Q: What does HISS give for an extra hydrogen atom in an interstitial position near the Al₂O₃/SiC(0001) boundary (4H polytype) (4.9 Å into the amorphous Al2O3 from interface 1, the Si face, (0001), of 4H-SiC against Al2O3, bonded to 1 O at charge +1, bonded to 2 Al at charge -1, Fermi level at the VBM of 4H-SiC, against H2 molecules) (remark: one site in one model; not checked against measurements)?
A: The formation energy (q = +1) is -1.34 eV and the formation energy (q = 0) is 2.69 eV.